Calculations on brookite titanium(IV) oxide in #61 with GFN1-xTB (tight binding) (remark: doubtful) yield an effective mass of electrons of 2.81 m_e. As measured, TiO2 (anatase, I41/amd) has an electron mass of 1 m_e (single crystal).
Calculations on S₄SiSn₂ in #14 (under uniaxial strain of +4.5% in the [010] direction, other dimensions fixed) with DFT (LDA) yield an effective mass of electrons of 0.86 m_e.